Computed values

compound & method & remark & E − E(Cmc21) [meV per atom] \\
\hline
alpha-OSn & r2SCAN+rVV10 & doubtful: it includes the strain energy of another functional's geometry & -150.2 \\